Computed values

| Compound | Space group | System | Theory | Remark | Result |
|---|---|---|---|---|---|
| amorphous indium gallium zinc oxide with an atomic ratio of In:Ga:Zn = 5:1:3 | - | O atom (of a hydroxyl; neighbours Zn at 1.91 Å (which has 4 O), Zn at 1.97 Å (4 O), Zn at 2.12 Å (5 O); H at 1.007 Å; 1.01 Å from the defect) at interstitial H (charge -1; as a hydroxyl; nearest metals Zn at 2.5 Å, Zn at 2.6 Å, Zn at 2.6 Å, In at 2.9 Å and In at 2.9 Å) | LAK on r2SCAN geometries | such values missed their lab check; a learned potential made the glass; metals trap two of the electrons, and in HSE06 such forms are almost never as stable as charge +1; includes a lasting rearrangement of the glass | ¹⁷O quadrupole coupling constant (C_Q) -4.39 MHz; asymmetry parameter η of the electric field gradient tensor 0.39 |
| amorphous InGaZnO4 with a low mass density of 5.53 g cm⁻³ | - | Zn atom (bonded to 4 O; to 5 O without the defect; 2.57 Å from the defect) at an O vacancy (charge +2; the missing O was bonded to 1 Ga and 3 Zn; nearest metals Ga at 2.3 Å, Zn at 2.6 Å, Zn at 3.1 Å, Zn at 3.5 Å and Ga at 3.6 Å) | r²SCAN | not checked against measurements; a learned potential made the glass; without the cell's charged background, about 0.2 eV higher per unit of positive charge; with the core hole its sign may differ | initial-state Zn 1s core-level shift (CLS) from the mean Zn binding energy in the defect-free film 0.30 eV; initial-state zinc 1s core-electron binding energy minus that of the same atom without the defect 0.16 eV |
| HCHO adsorbed on α-cristobalite SiO2(101) with 2.4 × 10¹⁴ OSiMe3 and 2.4 × 10¹⁴ OH per cm² | - | undissociated, 0.61 molecules/nm² | r2SCAN+rVV10 | distant slab atoms move, so it may depend on the cell's size; one of several forms of this termination; at best metastable, as a reacted form is lower in r2SCAN+rVV10 | adsorbate net charge from Bader analysis 0.02 e; adsorption-induced vacuum level shift -0.13 eV |
| hydrogen-passivated Si0.5Ge0.5(100)-2×1 surface (one H on each dimer atom) | - | C atom (in C2H5; bonded to 3 H and C) of reacted ZnEt2 (split into C2H5Zn (on Ge) and C2H5 (on Si)), surface coverage 0.82 nm⁻² | r2SCAN+rVV10 | one random arrangement of the alloy; other products may be lower | d(C–H) 1.09 angstrom; bond distance R(C–C) 1.53 angstrom; perpendicular height above the outermost heavy atom of the adsorbate-free substrate 2.8 angstrom |
| chlorinated m-HfO2(-111), Cl areal density 9.2 × 10¹⁴ cm⁻² | - | top Hf atom (originally bonded to 4 O and 3 Cl) carrying 1 I (the surface has 1 Cl fewer), surface area of 1.31 nm² per cell | r2SCAN+rVV10 | includes the strain of a crowded layer | Bader charge of the Hf atom 2.41 e; displacement of the Hf atom toward the vacuum 2.62 angstrom; d_min(Hf–surface) 2.06 angstrom; number of surface bonds retained by the Hf atom 4 |
| Ga-doped rutile TiO2 with 2 Ga replacing Ti and 1 O vacancy per 8 formula units | - | most energetically favorable configuration examined, (110) film with -2% biaxial misfit strain, symmetry Cm, ideal rutile parent-cell axes a ≤ b | PBEsol on r2SCAN+rVV10 geometries | not checked against measurements; for one orientation of the dopants | a-axis Born effective charge averaged over the O atoms -2.70 e; ⟨Z*bb⟩ of O -2.70 e; average Born effective charge of O along the c axis -3.10 e |
| reaction Mo(PhEt)2* → Mo(cyclo[C(CHCH3)CHCHCHCHCH])(PhEt)* + H* on Mo(110) precovered with 0.6 PhEt per nm² | - | 1.75 nm² cell, PhEt: ethylbenzene | harmonic transition-state theory on RPBE//rev-vdW-DF2 | may be too fast, as any rise to the separated fragments isn't counted; the reactant is unbound in this method, so this means little | log10 of the forward rate constant in s⁻¹ at 200 °C 12.0; log10 of the forward rate constant in s⁻¹ at 300 °C 12.2; log10 of the forward rate constant in s⁻¹ at 400 °C 12.4 |
| Lu5Ni2In4 | Pbam | structure optimized with r2SCAN, axes chosen so that b > a > c | LAK | - | average Fermi velocity 4.83 ×10⁵ m/s |
| the gas-phase reaction Ru(EtCp)(dmpd) + Si(NH2)4 → Ru(NHSi(NH2)3)(EtCp) + Hdmpd | - | second reactant: a molecular model of an amino group; surface modeled: silicon nitride; Hdmpd: 2,4-dimethyl-1,3-pentadiene, dmpd: 2,4-dimethylpentadienyl | transition-state theory with Eckart tunneling on PBE0-D3(BJ)//ωB97X-D3(BJ) | not checked against measurements | log10 of the high-pressure-limit rate constant (cm³ molecule⁻¹ s⁻¹) at 100 °C -28.4; log10 of the high-pressure-limit rate constant (cm³ molecule⁻¹ s⁻¹) at 200 °C -25.8; log10 of the high-pressure-limit rate constant (cm³ molecule⁻¹ s⁻¹) at 300 °C -24.0; log10 of the high-pressure-limit rate constant (cm³ molecule⁻¹ s⁻¹) at 400 °C -22.8 |
| Nb | Im-3m | vacancy-mediated jump of one Re solute atom into an adjacent vacant Nb site, jump distance 2.86 Å, fractional displacement (0.5, 0.5, 0.5) | RPBE | not checked against measurements | energy barrier Eb 1.34 eV |
| adsorbed F atom on the bare (0001) surface of rhenium | - | coverage of 0.95 nm⁻² | r2SCAN+rVV10 | - | adsorbate net charge from Bader analysis -0.70 e; change in surface work function due to the adsorbate -0.01 eV; adsorbate spin magnetic moment from Hirshfeld partitioning (absolute value) 0.00 μB |
| O vacancy near the interface of the (001) face of monoclinic HfO2 on amorphous SiO2 | - | 1.5 Å into the monoclinic HfO2 layer from interface 1, 3-fold coordinated by Hf | HSE | one site in one model; this method missed its lab check | optical charge-transition level (+2 → +1) above EV of m-HfO2 4.82 eV; reorganisation energy released in charge state +1 after vertical charge transition from +2 1.43 eV; optical charge-transition level (+1 → +2) above EV of m-HfO2 2.01 eV; reorganisation energy released in charge state +2 after vertical charge transition from +1 1.38 eV; mass-weighted structural difference between the equilibrium geometries in charge states +2 and +1 4.8 amu^½ Å |
| Sb replacing one Ni atom at a depth of 4.4 Å in Ni-terminated δ-Ni2Si(100) | - | b < a < c setting | BEEF-vdW on rescaled rev-vdW-DF2 geometries | the same calculation in rev-vdW-DF2 missed its lab check on pure metals; the clean slab may be magnetic; run without spin, though it may be magnetic | substitution energy ΔE_sub (Sb source: SbH3 gas minus 3/2 H2, Ni sink: bulk ferromagnetic Ni) 2.34 eV |
| bare Ru(0001) | - | tetrakis(tert-butoxo)hafnium adsorbed on a full inhibitor layer of 3-hexyne (bound by hexyne → C6H9* + ½ H2; 3.2 per nm²), 1.57 nm² cell | transition-state theory on optB88-vdW//r2SCAN+rVV10 | not checked against measurements; with estimated vibrations | Arrhenius desorption activation energy of the intact molecule at 250 °C 1.19 eV; log10 of the rate coefficient for molecular desorption in s⁻¹ at 150 °C 6.6; log10 of the rate coefficient for molecular desorption in s⁻¹ at 250 °C 9.4; log10 of the rate coefficient for molecular desorption in s⁻¹ at 350 °C 11.2 |
| the gas-phase ion-pair formation e⁻ + c-C4H2F6 → C4H2F5⁺ (SMILES F[C]1CC(F)(F)C1(F)F) + F⁻ + e⁻ | - | parent molecule: 1,1,2,2,3,3-hexafluorocyclobutane | B2GP-PLYP-D3(BJ)//ωB97X-D3(BJ) | not checked against measurements | thermodynamic energy threshold E_thr at 0 K 10.55 eV |
| O* adlayer on a tetragonal MoSi2(110) slab (Mo/Si termination) | - | in-plane cell area 1.25 nm² | optB88-vdW//rev-vdW-DF2 | not checked against measurements; lies above a mixture of thinner and denser layers in rev-vdW-DF2 | ΔEf per adsorbate at 8.0 nm^-2 vs. O2(g), mean -3.30 eV |
| diamond cubic Si | - | Cr_i, charge +1, spin 5/2, about Td symmetry, nucleus: Si with 4 Si at 2.33 to 2.35 Å, 4.8 Å from the atom with the most spin, mean of 4 alike | PBEsol on HSE06 geometries | the isotropic part lacks core polarization | Si-29 contact hyperfine constant -3.35 MHz; silicon-29 dipolar hyperfine coupling constant (A∥ − A_iso)/2 -0.48 MHz |
| gas-phase reaction MoO2Et2 → MoO2Et + Et | - | - | ωB97M(2)//PBE0-D3(BJ) | - | bond-breaking enthalpy at 298 K 266.3 kJ/mol |
| 3C-SiC | F-43m | Ta_C, net charge +3, off-centre Ta in the optimised geometry, akin to an interstitial with an adjacent vacancy, scattering by mobile carriers omitted | r2SCAN + T-matrix and Boltzmann transport | this method missed its lab check on dopants that give free carriers; the defect's scattering is probably a little low; may not be converged in the phonon mesh | critical defect density nc for a 10% loss of lattice thermal conductivity (LTC) at room temperature 8.9e+17 cm^-3; critical defect density nc for a 50% loss of lattice thermal conductivity (LTC) at room temperature 1.7e+19 cm^-3 |
| the reaction Pt(CH2CHCH2)* → Pt* + CH2CHCH2* on Si-terminated PtSi(011) (axes b < a < c) | - | - | rev-vdW-DF2 | - | length of the breaking Pt-C bond in the transition state 2.71 angstrom; transition-state imaginary-mode wavenumber with immobile slab atoms, sign dropped 173 cm⁻¹; net Bader charge of the adsorbate at the transition state -1.63 e; zero-point energy correction to the forward activation energy -0.05 eV |
| aqueous [Co(C6H5O2)(H2O)4]⁺ | - | octahedral, quartet, ligand bound by 1 phenolic O and 1 phenolic OH, protonated at coordinated phenolic O; ligand, in any protonation state: catecholate | ωB97M-V/SMD//B3LYP-D4 with 12 explicit outer waters | - | total intrinsic atomic orbital (IAO) charge on the outer waters 0.27 e |
| rutile TiO2 | - | Cu_Ti | HSE | a further charge may be stable; this method missed its lab check | max. stable charge state q 0.00 e; minimum stable charge q_min -3 e |
| CH2CCH/ε-TaN(10-11) (N-terminated surface) | - | - | rev-vdW-DF2 | - | d_min(C–Ta), adsorbate C to surface Ta 2.16 angstrom; intramolecular C–H bond length of the adsorbed species 1.10 angstrom; longest carbon-carbon bond length in the adsorbate 1.46 angstrom |
| Al3Nb | I4/mmm | O atoms dispersed at random in the lattice interstices, D0₂₂ structure, 12.0 defects per 100 lattice sites, static lattice, directionally averaged | PBEsol + Kubo-Greenwood | not checked against measurements; over 15% unsure, as the sampled cells differ; the extrapolation to zero broadening is over 20% unsure; the true value may be far higher, owing to localization; the host has few or slow carriers, so it may be off severalfold; functionals differ widely on it | residual electrical resistivity 532 μΩ-cm; specific residual resistivity of the defects ρ0/c 44 μΩ cm per % of sites |
| gas-phase reaction Al(CH3CH(CH3)O)(CH3)2 + cyclo[NHSiH2NHSiH2] → Al(cyclo[NSiH2NHSiH2])(CH3)2 + CH3CH(CH3)OH | - | second reactant: a molecular model of a silazane ring of two Si; surface modeled: silicon nitride | ωB97X-D3(BJ) | - | interatomic distance R(Al-N) of the newly created bond in the first product 1.78 angstrom; MBO(Al–N) for the new bond in the first product 1.10; Hirshfeld charge q(Al) in the first product 0.61 e; distance between the newly bonded H and O atoms in the second product 0.96 angstrom; Mayer bond order (MBO) of the newly formed H–O bond in the second product 0.98 |
| the gas-phase dissociative ionization e⁻ + ZnCl(OtBu) → Zn(OtBu) + Cl⁺ + 2 e⁻ | - | - | r2SCAN-D4//ωB97X-D3(BJ) | not checked against measurements | thermodynamic energy threshold E_thr at 0 K 17.48 eV |
| Ge | Fd-3m | interstitial He at the intrinsic stacking fault on (111), charge 0, relative to its lowest site in the bulk | HSE06 on r2SCAN geometries (VASP) | not checked against measurements | relative energy of the site adjacent to 6 germanium atoms at a distance of 1.7 Å from the middle of the fault -0.271 eV |
| Cd adatom on free-standing graphene with a hexavacancy (one six-membered ring missing) whose 6 rim atoms are replaced by N | - | - | rev-vdW-DF2 on r2SCAN+rVV10 geometries | the same calculation in r2SCAN+rVV10 missed its lab check | binding energy at the global-minimum site with respect to the free atom, positive if bound 1.43 eV; energy at the most stable site relative to an adatom on the pristine sheet -1.29 eV |
| MeCHO adsorbed on bare β-Mo2N(001) | - | undissociated, 0.69 molecules/nm² | vdW-DF2 | the same calculation in r2SCAN+rVV10 missed its lab check; the surface is metastable, as it has a lower form | adsorbate binding energy Eb (more negative = stronger binding) -1.23 eV |
| amorphous In-Zn oxide (In:Zn = 1:3) | - | Zn atom (neighbours O at 1.97, 1.98 and 1.99 Å; H at 1.63 Å; nearest metal Zn at 2.87 Å; 1.63 Å from the defect) at interstitial H (charge -1; as H on metal; nearest metals Zn at 1.6 Å, Zn at 1.7 Å, Zn at 2.6 Å, Zn at 2.6 Å and Zn at 2.8 Å) | r²SCAN | not checked against measurements; a learned potential made the glass; usually not the lowest form at this charge; includes a lasting rearrangement of the glass; without the cell's charged background, about 0.2 eV higher per unit of positive charge; with the core hole its sign may differ | initial-state Zn 1s core-level shift (CLS) from the mean Zn binding energy in the defect-free film 0.57 eV; initial-state zinc 1s core-electron binding energy minus that of the same atom without the defect 0.40 eV |
| In_5 supported on bare W2N(001) with the tetragonal β-Mo2N structure | - | no chemical reaction with the support | GGA-PBEsol | the same calculation in r2SCAN+rVV10 missed its lab check; the surface is metastable, as it has a lower form | energy of the heaped or upright form less the flat-lying form 0.69 eV |
| Al-terminated Al3Ti(110) slab with Hf substituted at one Al site 5.4 Å below the surface | - | - | RPBE on rescaled rev-vdW-DF2 geometries | the same calculation in rev-vdW-DF2 missed its lab check on pure metals | substitution energy of Hf for Al relative to bulk Hf and bulk Al 1.12 eV |